Simulation summary

Formula  Space group  Case  Theory  Remark  Work function [eV]
CrFeB8(110) slab  P2/m, No. 10  7.4 Å thick layer  GGA-PBE  doubtful  4.94
In3GaSe3S  -  Pb(In) defect (next to 1 In, 1 S and 2 Se) in a sheet, x_Pb = 16.7%  rev-vdW-DF2  -  4.74